Calculated properties

(001) FeCoSi4 surface [C2/m], 12.9 Å thin film
functional: WC
remark: doubtful
density of states within about 0.2 eV of the Fermi level: 0.571 states/eV per atom

(010) PdTeSe surface [P2_1/c], 12.8 Å thin film
functional: PBE
density of states within about 0.2 eV of the Fermi level: 0.627 states/eV per atom

(001) orthorhombic PtGe surface, 9.2 Å thin film
functional: SCAN
remark: doubtful
density of states within about 0.2 eV of the Fermi level: 0.426 states/eV per atom

(001) Ta2NbGe6 surface [C222], 13.6 Å thin film
functional: r²SCAN+SOC
density of states within about 0.2 eV of the Fermi level: 0.563 states/eV per atom